Within r2SCAN+rVV10, Cs<sub>8</sub>AuIn<sub>8</sub>Ga<sub>3</sub> in R-3c is found to have a density of 4.86 g/cm³, an energy above competing phases of 20 meV/atom and a cohesive energy of 2.30 eV/atom.